formula & functional & remark & rate per path of exchange with a surface atom (25 °C) [s⁻¹] \\
\hline
single Cu adatom on the Al(111) surface whose outermost layer is one-quarter Ru & transition-state theory on PBEsol with r²SCAN+rVV10's prefactor & not checked against measurements; the adatom is only metastable, as it can enter the surface; a lower site may have been missed; the adatom is metastable, as it's lower once it enters or rearranges the surface; the adatom is partly embedded, or the surface buckles under it; the added element's arrangement is assumed; the prefactor is assumed, and may be tenfold off & 1.6e+11 \\